DFT results

formula, symmetry, theory, remark, top optical phonon [cm⁻¹]
Hg2Li2PSb, R3m, GGA-PBEsol, without LO-TO splitting, 301
CuAg2PS4, I-4, GGA-PBEsol, without LO-TO splitting, 467
beryllium oxide (BeO2), Pa-3, HSE, without LO-TO splitting, 1050
barium telluride (BaTe), P63/mmc, r²SCAN, without LO-TO splitting, 117